Simulation summary

DFT (r2SCAN) run on KLaBaF6 (P3, no. 143) (remark: doubtful) finished: E_form = -4.1 eV atom⁻¹